Calculated properties

According to scalar-relativistic CCSD(T), an isolated Y⁰–Bi⁰ atom pair (lowest-lying state found, central collision (b = 0), energy in the centre-of-mass frame) (remark: not checked against measurements; lacks spin-orbit coupling, which matters here) has a distance of closest approach at 1 eV of 2.193 angstrom, a distance of closest approach at 3 eV of 2.089 angstrom and a distance of closest approach at 100 eV of 1.281 angstrom.
At the LDA on r²SCAN+rVV10 geometries level, an O vacancy at the 180° domain wall on (100) in polar orthorhombic (Pca2₁) HfO₂ (with the tetragonal pattern reversed and the polar layers in register, charge +2, defect at (0.25, 0.25, 0.25) of the non-polar parent's cell, 4-fold O site, one defect per 51 Å² of wall) (remark: not checked against measurements; the wall slides freely from some places; uncorrected for its images' field, which can attract the wall) shows a defect–domain-wall binding energy (positive = attractive) of 0.299 eV.
According to r²SCAN+rVV10, HfO₂ (Pbcn, SG 60) with silicon at 6.25% of cation sites (εxx = εyy = +1% referred to the polar phase's (111) plane, this phase's own lowest-energy orientation, one SQS realization, Hf₃₀Si₂O₆₄) (remark: not checked against measurements) has a shortest lattice parameter of the pseudocubic cell of 4.945 angstrom, an intermediate pseudocubic lattice parameter of 5.108 angstrom and a longest cell edge in the pseudocubic setting of 5.489 angstrom.
According to HSE06 hybrid DFT, Oᵢ in α-Al₂O₃ (R3̄c) (M_tot = 1 μ_B at q = +1, M_tot = 0 μ_B at q = 0) (remark: the carrier changes its orbital on the way; from an extrapolated curve; such barriers missed their lab check, and real ones can be far lower) has a hole capture barrier Eb (classical, CCD, initial charge state q = 0) of 0.03 eV.
At the DFT (PBEsol) level, Zn-doped SrTiO₃ perovskite (1 Zn replacing Sr per 4 f.u.) (stress-free, space group Pm, pseudocubic axes a ≤ b ≤ c, single domain at 0 K and fixed strain) (remark: the same calculation in r2SCAN+rVV10 missed its lab check; the cell is polar, so this may be a frozen ferroelectric's response; omits the quantum motion that keeps real SrTiO3 non-polar) shows a dielectric constant along b between fields of ±1 MV/cm of 90.0, a field-induced polarization along b at 1 MV/cm of 7.88 μC/cm2 and an energy storage density at 1 MV/cm along b of 3.67 J/cm³.
At the LAK level, SrPdAs (P63/mmc) (r2SCAN structure) shows an average Fermi velocity of 8.14 ×10⁵ m/s.
At the TASK on r²SCAN geometries level, F-substituted SnO₂ (P42/mnm, O-site dopant fraction x = 2.08%, N_F = 1.1×10²¹ cm⁻³) (neutral dopants on a regular lattice, r2SCAN cell of the dopant-free crystal, SOC off) (remark: not checked against measurements) shows a root-mean-square matrix element for electron scattering by dopants, multiplied by the cell volume, at wavevector transfer 0.65 Å⁻¹ and 1.50 eV from the band edge of 37 eV Å³.
At the r²SCAN+rVV10 level, the reaction 1/2 Cl2(g) → Cl(surface) on Ir(111), with a quarter layer of O in fcc hollows (2×2), after adsorbing 15.7 Cl per nm² (surface area of 1.02 nm² per cell) (remark: this method missed its lab check; a rebuilt layer, which a real surface needn't reach) shows a mean reaction energy between zero coverage and this coverage of -0.96 eV and a coverage-averaged reaction energy, 11.8 nm⁻² → this coverage of -0.44 eV.
According to r²SCAN + SOC, Heusler Cu₂InTi (structure optimized with r2SCAN) has a Sharvin conductance per unit area through the (001) plane of 0.565 ×10¹⁵ S/m², a Sharvin conductance per unit area through the (110) plane of 0.598 ×10¹⁵ S/m² and a Sharvin conductance per unit area through the (111) plane of 0.639 ×10¹⁵ S/m².
At the r²SCAN+rVV10 level, the 8-cation-layer free-standing (100) slab of NaCl-type MgO (Fm-3m) (2×2 in-plane cell, uptake of 2 HCl per face per 35 Å²) (remark: not checked against measurements; sensitive to the arrangement of H) shows an average bond distance in metal layer 1 counting from the face with the higher vacuum energy of 2.122 angstrom, an average bond distance in metal layer 2 counting from the face with the higher vacuum energy of 2.088 angstrom, an average bond distance in metal layer 3 counting from the face with the higher vacuum energy of 2.095 angstrom, an average bond distance in metal layer 4 counting from the face with the higher vacuum energy of 2.093 angstrom, an average bond distance in metal layer 5 counting from the face with the higher vacuum energy of 2.094 angstrom and an average bond distance in metal layer 6 counting from the face with the higher vacuum energy of 2.095 angstrom.
At the HSE06 hybrid DFT level, wurtzite GaN with Zn on 4.17% of the cation sites and Si on 4.17% of the cation sites (stress-free, one quasi-random Ga44Zn2Si2N48 cell) (remark: not checked against measurements) shows a static dielectric constant perpendicular to c at fixed strain of 9.35 and a static relative permittivity εr along c at constant strain of 10.35.
According to optB88-vdW//r²SCAN+rVV10, the reaction MoCl5 → MoCl4* + Cl* at a full inhibitor layer of diethyl sulfide (bound by Et2S → C2H5S* + C2H5*; 2.6 per nm²), less one molecule per cell, on pristine Mo(110) (A = 1.54 nm² per cell) (remark: not checked against measurements; an unconfirmed saddle; the inhibitors move aside, over an unknown barrier; the reference layer relaxed to a lower form) has a transition-state energy relative to the separated reactants of -5.82 eV and a ΔE‡ (from the adsorbed state) of 0.35 eV.